Simulation summary

Calculations on diffusion of F along the fcc Ir Σ5 (310)[001] symmetric tilt GB with DFT (PBEsol) (remark: the same calculation in r2SCAN missed its lab check) yield an energy change on segregation from the lowest-energy site in bulk Ir (negative if energetically favourable) of -1.67 eV.